Calculated properties

According to PBEsol, CuGaOSe (space group R3m, rhombohedral) has a unit-cell edge length a of 3.538 Å, a unit cell dimension c of 17.83 Å, a volumetric mass density of 5.885 g/cm³, a mean nearest-neighbour distance of 2.126 Å, a d_min(Cu–first shell) of 2.065 Å and a largest Cu–ligand distance in the first coordination shell of 2.294 Å.